First-principles data

Calculations on tetragonal Co2IrHf2 (P4/mbm, No. 127) with optB86b-vdW yield a calculated band gap of 0.00 eV.
Calculations on the (101) facet of tetragonal Al5Ni2Co3 (P4/mmm, No. 123) (11.1 Å film) with DFT (PBEsol) yield a net moment of 0.08 μB per atom.
Calculations on the (001) surface of Rb2MoO2S2 (C2/c) (8.4 Å film) with DFT (PBEsol) yield a surface energy of 0.13 J/m².
Calculations on corundum-type Ti2O3 (R-3c) with BEEF-vdW yield a density of states within about 0.4 eV of the Fermi level of 0.662 states/eV per atom.
Calculations on ZrNi2Sn (P63/mmc) with DFT (r2SCAN) yield an energy of formation of -0.53 eV per atom.
Calculations on the (110) facet of tetragonal Ga2Pd3Mn (P4/mmm, No. 123) (8.9 Å film) with PET-OMat-S (machine-learned potential) yield a surface energy of 0.87 J/m².
With DFT (r2SCAN), we obtain for the (100) surface of Ag8In3 (C2/m) (4.5 Å film) a density of states within about 0.2 eV of the Fermi level of 0.390 states/eV per atom.
Calculations on the (11-20) facet of trigonal TlPbCsCl6 (P312, No. 149) (10.8 Å film) with DFT (r2SCAN) yield an ionization potential of 7.38 eV.